Calculated properties

| Compound | Case | Functional | Result |
|---|---|---|---|
| AlN (aluminum nitride) | defect pair of a zirconium-on-aluminum substitution and a vacancy on the nitrogen sublattice, charge +1, spin 1/2, about Cs symmetry | HSE06 | total aluminum spin population 0.33 electrons; total nitrogen spin population 0.21 electrons; total zirconium spin population 0.46 electrons |
| θ-aluminum oxide | defect pair of a fluorine-on-oxygen substitution and a fluorine-on-oxygen substitution, charge -1, spin 1/2, on the O site with 3 Al at a mean 1.83 Å and the O site with 3 Al at a mean 1.79 Å, about C1 symmetry | HSE06 | total aluminum spin population 0.69 electrons; total fluorine spin population 0.04 electrons; total oxygen spin population 0.27 electrons |